Computed values

1. Zr₂Ni₃Si in P6₃/mmc, #194: DFT-PBE formation energy per atom -0.6 eV atom⁻¹
2. SnGeO4 in Cmmm: DFT-PBEsol (remark: doubtful: it includes the strain energy of another functional's geometry) formation energy per atom -1.7 eV atom⁻¹